DFT results

1. amorphous InGaZnO4, O atom (bonded to 4 In; 2.46 Å from the defect) at an O vacancy holding one H (charge +1; as H on metal; the missing O was bonded to 3 In and 1 Zn; nearest metals Zn at 2.1 Å, In at 2.1 Å, In at 2.6 Å, In at 2.8 Å and Ga at 3.0 Å): HSE06 on r2SCAN geometries (remark: such values missed their lab check; a learned potential made the glass; the structure isn't a minimum in HSE06) ¹⁷O C_Q -3.02 MHz